First-principles data

We ran r2SCAN+rVV10 on a neutral vacant Te site in tetragonal In$_4$GeSb$_2$Te (I$\bar{4}$2m) (Te-rich conditions) and found that its defect formation energy is 3.01 eV.

When the (101) surface plane of tetragonal Sr$_8$Bi$_4$OF$_2$ (I4/mmm) (terminated by Sr over Bi, Sr and F, from the bulk band edges) is calculated with r2SCAN+rVV10, the ionization potential is 2.87 eV.

When SrCrF4 (I4/mcm) is calculated with r2SCAN+U, the nearest neighbours (Cr–F) is 1.97 Å and the nearest neighbours (Sr–F) is 2.49 Å.

We ran HSE06 on the (100) surface plane of monoclinic Sn$_2$GeF$_8$ (C2/m) (terminated by Sn over 3 F, from the bulk band edges) and found that its ionization potential is 7.14 eV.